First-principles data

formula, symmetry, functional, computed E_gap [eV]
tetragonal barium zinc aluminum silicide BaZnAlSi2, I-4m2, rev-vdW-DF2, 0.0